MoRhPt (I4mm), (110) surface, 3.9 Å film by r2SCAN meta-GGA → surface energy 2.61 J/m2
ScNbRuRh(110) (F-43m), slab thickness = 6.7 Å by GGA-PBEsol → surface energy 1.99 J/m2
MgCd3Zn2S6(10-10) (P31m), slab thickness = 17.9 Å by r2SCAN+D4 → surface energy 0.50 J/m2
strontium uranate (SrUO4) (R-3m), (11-20) surface plane, slab thickness = 5.8 Å by r2SCAN meta-GGA → surface energy 0.99 J/m2
YNi4Ga2Al(11-20) (R-3m), slab thickness = 8.0 Å by r2SCAN meta-GGA → surface energy 1.67 J/m2
AuIn(10-10) (P63/mmc), slab thickness = 7.4 Å by PET-OMat-S (machine-learned potential) → surface energy 0.45 J/m2
cobalt digermanide (CoGe2) (I4/mcm), (101) surface plane, slab thickness = 5.6 Å by HSE06 hybrid DFT (remark: doubtful: it includes the strain energy of another functional's geometry) → surface energy 1.03 J/m2
ordered Hg0.25Zn0.75S0.25Te0.75(010) (Amm2), slab thickness = 17.0 Å by r2SCAN meta-GGA → surface energy 0.34 J/m2
AlB2-type hafnium diboride(11-20), slab thickness = 10.9 Å by MACE-MPA-0 (machine-learned potential) → surface energy 3.00 J/m2
matlockite-type BaFI(100), slab thickness = 4.6 Å by SevenNet-0 (machine-learned potential) → surface energy 0.16 J/m2
RhCo(001) (C2/m), slab thickness = 4.3 Å by r2SCAN meta-GGA (remark: doubtful: it includes the strain energy of another functional's geometry) → surface energy 2.23 J/m2
Zr4Co(010) (Ibam), slab thickness = 12.6 Å by N12 (remark: doubtful: it includes the strain energy of another functional's geometry) → surface energy 1.63 J/m2
InNiBi(110) (F-43m), slab thickness = 6.7 Å by DFT-LDA → surface energy 0.90 J/m2
Na3LiWO5(100) (P-1), slab thickness = 10.4 Å by N12-SX (remark: doubtful: it includes the strain energy of another functional's geometry) → surface energy 0.93 J/m2
pyrite-type lead dioxide(110) (Pa-3), slab thickness = 3.8 Å by r2SCAN meta-GGA → surface energy 0.82 J/m2
LaPt2Ge (Pnma), (001) surface, 8.8 Å film by GGA-PBEsol → surface energy 1.28 J/m2
MgIr2O6(001) (P42/mnm), slab thickness = 13.9 Å by MACE-MPA-0 (machine-learned potential) → surface energy 1.67 J/m2
HfTiCu(110) (I4mm), slab thickness = 6.4 Å by HSE06 hybrid DFT (remark: doubtful: it includes the strain energy of another functional's geometry) → surface energy 2.13 J/m2
YPtSn(10-10) (P-62m), slab thickness = 12.9 Å by DFT-LDA (remark: doubtful: it includes the strain energy of another functional's geometry) → surface energy 1.52 J/m2
AgS2 (Pa-3), (001) surface, 15.3 Å film by DFT-LDA (remark: doubtful: it includes the strain energy of another functional's geometry) → surface energy 0.45 J/m2
FrRuF6(11-20) (R-3m), slab thickness = 4.1 Å by HISS (remark: doubtful: it includes the strain energy of another functional's geometry) → surface energy 0.08 J/m2
hexagonal perovskite barium nickelate(11-20), slab thickness = 8.4 Å by r2SCAN+rVV10 → surface energy 1.24 J/m2
PdAuSn6Sb2 (C2), (100) surface, 17.4 Å film by GGA-PBEsol (remark: doubtful: the cells may differ in a second way, such as a distortion that only some of them made, so their differences needn't come from the stated change) → surface energy 0.47 J/m2
CaYPt4In2(11-20) (P-6m2), slab thickness = 6.8 Å by r2SCAN meta-GGA → surface energy 1.18 J/m2
SrMn2C2 (I4/mmm), (100) surface, 7.1 Å film by SevenNet-l3i5 (machine-learned potential) → surface energy 1.52 J/m2
TaCo3(0001) (P63/mmc), slab thickness = 4.1 Å by r2SCAN meta-GGA → surface energy 2.48 J/m2
TiIr3(10-11) (P63/mmc), slab thickness = 9.6 Å by DFT-LDA (remark: doubtful: it includes the strain energy of another functional's geometry) → surface energy 3.70 J/m2
ordered Ta0.875Nb0.125(100) (I4/mmm), slab thickness = 11.6 Å by r2SCAN+SOC (remark: doubtful: it includes the strain energy of another functional's geometry) → surface energy 2.54 J/m2
La4AsTe3 (R-3m), (10-10) surface, 5.1 Å film by SG4 (remark: doubtful: it includes the strain energy of another functional's geometry) → surface energy 0.81 J/m2
TaVMoC2(11-20) (R3m), slab thickness = 6.0 Å by HISS+SOC (remark: doubtful: it includes the strain energy of another functional's geometry) → surface energy 3.34 J/m2
Pb6Se5Te (C2/m), (010) surface, 13.1 Å film by revTPSS (remark: doubtful: it includes the strain energy of another functional's geometry) → surface energy 0.37 J/m2
RbK2P(110) (Fm-3m), slab thickness = 11.2 Å by DFT-LDA (remark: doubtful: it includes the strain energy of another functional's geometry) → surface energy 0.33 J/m2